Computed values

formula  symmetry  theory  remark  enthalpy of mixing ΔH_mix from the I4/mmm end members Pt₂AuCu₅ and Pt₂AuPd₅ [meV per atom]
Pt2AuCuPd4  I4/mmm  GGA-PBEsol  doubtful  -6.313